Computed values

a-InGaO (In:Ga = 3:1), H atom (neighbours In at 1.87 Å (which has 5 O), In at 1.92 Å (5 O); nearest O at 2.31 and 2.58 Å) at an O vacancy with one H 3.2 Å away (charge 0; as H on metal; the missing O was bonded to 4 In; the metals nearest to the vacant site are In at 1.9 Å, In at 2.0 Å, In at 2.4 Å, In at 3.8 Å and In at 3.8 Å) by r2SCAN meta-GGA (remark: a learned potential made the glass; it may ionize in a larger cell; this form is never the stable one in HSE06) => integrated s spin density within the atom's PAW sphere 0.007 electrons
fluorine-terminated rutile SnO<sub>2</sub>(110) at 9.3 F nm⁻², reaction Sn* + 4 F* + 3 Si(CH3)3(OCH3)(g) → Sn vacancy + SnF(OCH3)3(g) + 3 SiF(CH3)3(g) at a top Sn atom (originally bonded to 5 O and 1 F), surface area of 1.29 nm² per cell by r2SCAN+rVV10 (remark: this method missed its lab check on which materials etch; sensitive to the slab's thickness; the last uptake includes an O atom's return to its site) => energy of the overall reaction per atom removed 5.16 eV
amorphous In-Ga-Zn-O (In:Ga:Zn = 10:1:1), H atom (of a hydroxyl; nearest O at 0.979 and 1.93 Å; its O has Zn at 2.00 Å (which has 5 O), In at 2.26 Å (6 O), In at 2.33 Å (6 O)) at an O vacancy holding two H (charge +2; as one H on metal and a hydroxyl; the missing O was bonded to 3 In and 1 Ga; nearest metals Ga at 1.8 Å, In at 2.2 Å, In at 2.5 Å, In at 2.8 Å and In at 3.6 Å) by LAK on r2SCAN geometries (remark: such values missed their lab check, which had only other elements; a learned potential made the glass; includes a lasting rearrangement of the glass) => ²H QCC (C_Q) 0.251 MHz, asymmetry η<sub>Q</sub> of the quadrupole coupling tensor 0.04
a-InGaO (In:Ga = 2:1), In atom (neighbours O at 2.06, 2.08, 2.08, 2.13 and 2.26 Å; nearest metal In at 3.10 Å; 2.07 Å from the defect) at an O vacancy (charge +2; the missing O was bonded to 2 In and 2 Ga; nearest metals In at 2.1 Å, Ga at 2.2 Å, In at 2.2 Å, Ga at 2.5 Å and Ga at 3.7 Å) by LAK on r2SCAN geometries (remark: such values missed their lab check, which had only other elements; a learned potential made the glass) => indium-115 quadrupolar coupling C_Q -156 MHz, asymmetry η<sub>Q</sub> of the quadrupole coupling tensor 0.85
hexagonal GeO<sub>2</sub>, B<sub>Ge</sub>, μ<sub>tot</sub>(q = +1) = 2 μB, μ<sub>tot</sub>(q = 0) = 1 μB, q = +1 in a metastable atomic configuration by DD-r2SCAN (remark: the same atoms are lower as another defect; such values missed their lab check) => classical (Franck-Condon) emission energy for radiative electron capture at charge +1 4.56 eV, vertical defect-to-conduction-band transition energy, initial charge 0 7.66 eV, vertical emission energy for radiative capture of a hole by the defect in charge state 0 0.16 eV, E<sub>opt</sub> (vertical), hole photoionization to the valence band from charge +1 3.26 eV
gaseous InMe2(nPr), name: dimethyl(propyl)indium by G0W0@ωB97X-D3(BJ)//ωB97X-D3(BJ) (remark: not checked against measurements) => E<sub>B</sub> of occupied level 14 (numbered from the HOMO, degenerate levels grouped) 23.7 eV, E<sub>B</sub> of occupied level 15 (numbered from the HOMO, degenerate levels grouped) 24.7 eV
gas-phase reaction HfCp2Cl2 + HOSiH2OSiH2OH → Hf(OSiH2OSiH2OH)CpCl2 + CpH, second reactant: a molecular model of a pair of neighbouring silanols; surface modeled: silica by ωB97M-V//ωB97X-D3(BJ) (remark: not checked against measurements; the new group bends back onto the metal, which a surface may not allow) => molar reaction enthalpy Δ<sub>r</sub>H at T = 298 K -36.5 kJ mol⁻¹
interstitial O atom in the vicinity of the a-HfO<sub>2</sub>/a-InGa<sub>3</sub>Zn<sub>2</sub>O<sub>8</sub> interface, 4.1 Å inward from interface 2 in amorphous HfO<sub>2</sub>, bonded to 2 Hf + 1 O at q = 0 and to 5 Hf at q = -2, Fermi level at a-InGa<sub>3</sub>Zn<sub>2</sub>O<sub>8</sub> VBM, chemical potentials from O<sub>2</sub> molecules by HSE06 hybrid DFT (remark: one site in one model; not checked against measurements) => formation energy (q = 0) 1.32 eV
alpha-quartz SiO<sub>2</sub> [No. 154], (Zr<sub>Si</sub>–S<sub>O</sub>) defect complex, overall spin moment 0 μB when the defect charge is 0, 1 μB when it is -1 by DD-r2SCAN => ΔQ (0/-1) 4.45 amu^½ Å, maximum atomic displacement between charge states 0 and -1 0.39 Å
the reaction CHC* → C2* + H* on Al/Cu-terminated η2-CuAl(001) (axes b < c < a) by optB88-vdW//rev-vdW-DF2 (remark: not checked against measurements) => ΔE of reaction with adsorbates at infinite separation 0.25 eV
normal Si–Si bond carrying an added Cl atom close to the Si(001)/Si<sub>4</sub>O<sub>5</sub>N<sub>2</sub> interface, 1.0 Å on the silicon side of interface no. 1 by HSE06 hybrid DFT (remark: one site in one model) => net spin magnetic moment in charge state +1 0.00 μ_B, nearest-neighbor distance of the Cl atom, to Si, charge state +1 2.113 Å, IAO charge of the Cl atom, charge state +1 -0.18 e
TaC [Fm-3m], Ar trapped at a vacancy of C by r2SCAN+rVV10 on rescaled r2SCAN geometries (remark: not checked against measurements; the small cell strains the interstitial, raising its energy) => log₁₀ c<sub>v</sub> for 50% Ar trapping at 100 °C (c<sub>v</sub> in vacancies per host atom) -67.7, log₁₀ c<sub>v</sub> for 50% Ar trapping at 400 °C (c<sub>v</sub> in vacancies per host atom) -37.2, log₁₀ c<sub>v</sub> for 50% Ar trapping at 800 °C (c<sub>v</sub> in vacancies per host atom) -23.0
MgZnO2 (Pmc21) with Sn on 6.25% of the Mg sites (1.3×10²¹ cm⁻³), ordered alloy, periodic array of neutral dopants, at the undoped r2SCAN lattice by r2SCAN meta-GGA (remark: not checked against measurements) => average relative lattice constant change expected on relaxing the supercell 0.455 %, free-cell lattice strain along a 0.236 %, Δb/b₀ on relaxing the cell 0.199 %, (c − c₀)/c₀ expected on cell optimisation 0.930 %, doping-induced linear strain coefficient β (ε = βN) 3.44 Å3, calculated band gap change due to dopant-induced lattice strain alone -0.052 eV
C-type Y<sub>2</sub>O<sub>3</sub>, (Ge<sub>Y</sub>–Ca<sub>Y</sub>) defect complex, ground-state configuration in each charge state by r2SCAN meta-GGA (remark: one charge would lose its carrier to a band; not checked against measurements) => (+1/+2) level relative to the valence band maximum -0.12 eV, pressure coefficient of the (+2/+1) transition level relative to the valence band maximum -17 meV/GPa, pressure derivative of the (+2/+1) level depth below the conduction-band minimum 45 meV/GPa
cubic AlGa<sub>7</sub>As<sub>8</sub> [No. 216], Li<sub>Ga</sub>, ordered alloy, 24g Wyckoff site, 4-fold As coordination, average bond length 2.46 Å by DD-RSH-CAM (remark: spin-orbit coupling matters here, and is left out; may be too deep) => (−2/−1) level relative to the valence band maximum 0.43 eV, (−2/−1) level's depth below the conduction band minimum 1.27 eV
gas-phase ligand exchange MoCp2Cl2 + AlCl3 → MoCpCl3 + AlCpCl2 by ωB97M-V//ωB97X-D3(BJ) (remark: not checked against measurements; spin-contaminated) => TS enthalpy at 298 K relative to separated reactants (singlet pathway, step 1 of 2) 71.6 kJ mol⁻¹
Ru(10-10) at a terrace loading of 1.1 F/nm², etch step *RuF4 + *F → RuF5(g) (the Ru is an adatom, and takes F from the terrace), surface area of 0.92 nm² per cell by RPBE//r2SCAN+rVV10 (remark: not checked against measurements; its electronic state is in doubt; other bonds change too; r2SCAN+rVV10's magnetism here may be an artefact; the open-shell product is less sure) => maximum energy climb along the path through desorption, from any state to a later one 4.40 eV
an O vacancy near the interface of orthorhombic HfO2(100) on amorphous SiO2, 0.3 Å into the orthorhombic HfO2 from interface 1, at a site bonded to 2 Hf + 1 Si, Fermi level at the VBM of orthorhombic HfO2, against O2 molecules by HSE06 hybrid DFT (remark: one site in one model; includes a wider rearrangement of the stack; not checked against measurements) => formation energy (q = +1) 2.57 eV
reaction Hf(HCl)CpNCl* → HfCpNCl* + HCl* on Hf/N-terminated HfN(100) by rev-vdW-DF2 (remark: this method missed its lab check; an earlier saddle may be higher; a reactant or product has no intact minimum) => forward activation barrier from the adsorbed reactant 0.25 eV
zero-bias junction of FE Hf<sub>0.5</sub>Zr<sub>0.5</sub>O<sub>2</sub>(001) (Pca2_1) with O-terminated IrO<sub>2</sub>(100) on both sides, 8 cation planes thick, ordered alloy, rutile IrO2 strained to fit the film, abrupt single-domain model, polarization counted from cubic fluorite, with 1/2 N added for each outermost cation at its top interface, polarized away from the top interface by r2SCAN+rVV10 (remark: not checked against measurements) => average out-of-plane polar cation–anion displacement in the bulk 0.29 Å
amorphous In-Ga-Zn-O (In:Ga:Zn = 3:2:1), O atom (bonded to 3 In and 1 Ga; 2.41 Å from the defect) at an O vacancy (charge 0; the missing O was bonded to 3 In and 1 Ga; nearest metals Ga at 1.6 Å, In at 2.0 Å, In at 2.6 Å, In at 2.6 Å and In at 3.6 Å) by r2SCAN meta-GGA (remark: not checked against measurements; a learned potential made the glass; with the core hole its sign may differ) => initial-state O 1s core-level binding energy shift relative to the O average in the defect-free film 0.61 eV, defect-induced initial-state shift in the O 1s binding energy of the same atom 0.30 eV
cubic C [No. 227], (Si<sub>C</sub>–Mg<sub>C</sub>) defect complex, charge +1, spin 1/2, about Cs symmetry, nucleus: C with 3 C at 1.47 to 1.66 Å and 1 Mg at 1.82 Å, 2.97 Å from the atom with the most spin, mean of 2 alike by PBEsol on HSE06 geometries (remark: probably depends on the cell's size) => ¹³C isotropic hyperfine parameter a<sub>iso</sub> 4.82 MHz, dipolar ¹³C hyperfine coupling constant T (A∥ = a<sub>iso</sub> + 2T) 4.31 MHz, ∫(ρ↑ − ρ↓) dV over the atom's Voronoi cell 0.034 electrons
a-InZnO (In:Zn = 1:5), Zn atom (neighbours O at 1.93, 1.96 and 2.01 Å; H at 1.75 Å; nearest metal Zn at 2.85 Å; 1.75 Å from the defect) at an O vacancy holding one H (charge +1; as H on metal; the missing O was bonded to 2 In and 2 Zn; nearest metals Zn at 2.0 Å, Zn at 2.0 Å, In at 2.2 Å, In at 2.9 Å and Zn at 3.2 Å) by r2SCAN meta-GGA (remark: not checked against measurements; a learned potential made the glass; without the cell's charged background, about 0.2 eV higher per unit of positive charge; with the core hole its sign may differ) => initial-state Zn 1s core-level binding energy shift relative to the Zn average in the defect-free film 0.56 eV, defect-induced initial-state shift in the Zn 1s binding energy of the same atom 0.72 eV
Zr on Ru's site in amorphous Ru80P20, mean over sites by PBEsol on r2SCAN geometries (remark: not checked against measurements; a learned potential made the glass; other atoms move most in some hops; some hops end in hardly any well; only 2 sites gave a value; sites were chosen for an easy hop of the host's atom) => vacancy exchange barrier with a neighboring Ru vacancy 0.44 eV